Compound; Space group; Theory; Result
δ-CsPbI₃; Pnma; hybrid DFT (HSE06); calculated electronic band gap 3.23 eV
sillenite-type Bi₁₂TiO₂₀; -; B3LYP; calculated smallest direct gap 4.38 eV
PbBrF; P4/nmm; rev-vdW-DF2; "orientation-averaged shear modulus G 18.0 GPa; isotropic Young's modulus 47.8 GPa; orientation-averaged Poisson's ratio 0.323; stiffness matrix element C11 76.1 GPa; stiffness matrix element C12 40.5 GPa; stiffness matrix element C13 36.7 GPa"
Re₄Si₇; Cm; DFT (r2SCAN); cohesive energy per atom 6.07 eV atom⁻¹
Tl2Hg3S4; C2/c; rVV10; "a-axis length 11.804 angstrom; unit-cell parameter b 6.839 angstrom; lattice constant c 13.320 angstrom; crystallographic angle β 115.13 °"
L12 PdAu3; Pm-3m; MS2; average volume per atom 16.3 Å³/atom
spinel MnCr₂S₄; Fd-3m; RPBE; "vL 5.73 km s⁻¹; shear-wave speed 3.04 km s⁻¹; θ_Debye 378 K"
Pd2HfGa; Fm-3m; DFT (PBE); average volume per atom 16.6 Å³/atom